DFT results

- hieratite (potassium hexafluorosilicate), -1.6% [001] uniaxial strain: r²SCAN+D3(BJ) conduction-band effective mass 0.57 mₑ
- orthorhombic NaLaZr2O6 (space group No. 51), Pmma chemical order, 67% hetero-pairs: DFT-LDA (remark: doubtful) conduction-band effective mass 0.73 mₑ
- trigonal BiGe2SbTe5 (space group No. 156): rev-vdW-DF2 conduction-band effective mass 0.10 mₑ
- Pb4GeSeTe4 (space group R3m), +1.6% biaxial strain in the (0001) plane, other dimensions held: DFT (PBE) (remark: doubtful) conduction-band effective mass 0.13 mₑ
- monoclinic GaAl2As2P (space group No. 8), +3.6% [100] uniaxial strain: AM05 conduction-band effective mass 0.35 mₑ
- orthorhombic NbW2ReS8 (space group No. 25): DFT-LDA conduction-band effective mass 0.65 mₑ
- tetragonal KCuTiN2 (space group No. 115), +1% biaxial strain parallel to (001), zero out-of-plane strain: DFT (PBEsol) conduction-band effective mass 0.45 mₑ
- rhombohedral PbCaF4 (space group No. 166): r2SCAN meta-GGA conduction-band effective mass 0.58 mₑ
- tetragonal InSi2VO8 (space group No. 119): RPBE conduction-band effective mass 2.20 mₑ
- δ-MgB2H8, under biaxial strain of -0.5% in the (100) plane: r2SCAN meta-GGA conduction-band effective mass 0.60 mₑ
- trigonal CdZn3S4 (space group No. 156), -1.2% [1-100] uniaxial strain: DFT (PBE) conduction-band effective mass 0.17 mₑ
- theta-alumina, under biaxial strain of +1.6% in the (001) plane: SCAN conduction-band effective mass 0.38 mₑ
- trigonal HfSi3O8 (space group No. 156): DFT (PBEsol) conduction-band effective mass 0.66 mₑ
- AlGaO3 (space group Pnma): DFT (PBEsol) conduction-band effective mass 0.28 mₑ
- tetragonal Sr2ZrTiO6 (space group No. 124): DFT (PBEsol) conduction-band effective mass 0.78 mₑ
- triclinic Zr3Ge3Si6N16 (space group No. 1): r2SCAN meta-GGA conduction-band effective mass 0.55 mₑ